Computed values

amorphous indium-gallium oxide (1:1 In:Ga), O atom (bonded to 4 In; 3.07 Å from the defect) at an O vacancy (charge +2; the missing O was bonded to 2 In and 1 Ga; nearest metals In at 2.3 Å, In at 2.4 Å, Ga at 3.3 Å, In at 3.4 Å and In at 3.6 Å) | HSE06 on r2SCAN geometries (remark: such values missed their lab check; a learned potential made the glass) | ¹⁷O C_Q -1.87 MHz
protonolysis reaction GeH2(OCH3)2(g) + CH3OH(g) → GeH(OCH3)3(g) + H2(g) | ωB97M-V//ωB97X-D3(BJ) | Eckart κ(T) for the highest transition state at T = 100 °C 3.3 | Eckart κ(T) for the highest transition state at T = 200 °C 2 | Eckart κ(T) for the highest transition state at T = 300 °C 1.6 | Eckart κ(T) for the highest transition state at T = 400 °C 1.4